Calculations on the orthorhombic La2NiS(001) surface (Cmcm) (8.2 Å thick layer) with HSE06 yield a theoretical band gap of 0.00 eV.
With HSE06, we obtain for cubic Ag3BiSe4 (P-43m) a theoretical band gap of 0.00 eV.
Calculations on cubic CdAuSn (F-43m) with HSE06 yield a theoretical band gap of 0.00 eV.
With HSE06, we obtain for the cubic Co2GaAl(110) surface (Fm-3m) (6.0 Å thick layer) a theoretical band gap of 0.00 eV.